1. Ac₂NiHfSbAsF₄ in P3m1, no. 156: HSE06 calculated least direct gap 1.42 eV, density 8.65 g/cm³
2. Tl2MgSnTe4 in I-42m: r²SCAN+rVV10 density 6.73 g/cm³, energy above competing phases -11 meV/atom, cohesive energy 2.98 eV/atom
3. NiGaO₃ in R3, no. 146: r²SCAN+U volume 9.4 Å³/atom
4. Tm₂Cr₂O₇ in P2₁, no. 4: r²SCAN+U (remark: 4f moments left out; the magnetic order is undecided) net magnetic moment 0.36 μB/atom
5. VTe₂ in Pa3̄, no. 205: r²SCAN+rVV10 density 6.60 g/cm³, cohesive energy 3.86 eV/atom
6. Li24Zr6O19(O2)5 in Cm: r²SCAN+rVV10 density 3.53 g/cm³, energy above competing phases 39 meV/atom, cohesive energy 5.08 eV/atom
7. Rh₂Al₂Bi in P3̄m1, no. 164: r²SCAN+rVV10 density 8.84 g/cm³, energy above competing phases 500 meV/atom, cohesive energy 4.76 eV/atom, states at Fermi level 0.21 per eV per atom
8. MnScThO₅ in Pc, no. 7: r²SCAN+U energy above competing phases 72 meV/atom
9. Mn₂MoO₆ in P2/c, no. 13: r²SCAN+U volume 11.4 Å³/atom
10. MnGaO₂(BO₃) in P2₁/c, no. 14: r²SCAN+U density 5.05 g/cm³
11. Cu₆Sn in P2₁/m, no. 11: r2SCAN net magnetic moment 0.00 μB/atom
12. ThTe₂ in P3̄m1, no. 164: r²SCAN+rVV10 shear modulus 12 GPa, Young's modulus 30 GPa
13. AlHf₃N₅ in Pm, no. 6: r2SCAN density 9.29 g/cm³, energy above competing phases 40 meV/atom, cohesive energy 6.96 eV/atom, states at Fermi level 0.05 per eV per atom
14. Sr₂ZnSeO₆ in Fm3̄m, no. 225: r2SCAN formation energy -1.99 eV/atom
15. HfVO₄ in C2/m, no. 12: r²SCAN+U bulk modulus 152 GPa
16. Na₂RuSbO₆ (011̄8) surface in R3̄, no. 148: r2SCAN surface energy 0.76 J/m2